Calculated properties

T′-phase lanthanum cuprate, uniaxial [110] strain of +1.2% by PET-OMat-S (machine-learned potential) -> E(ε) − E(0) 1.518 meV/atom, uniaxial tensile stress (negative in compression) 2.786 GPa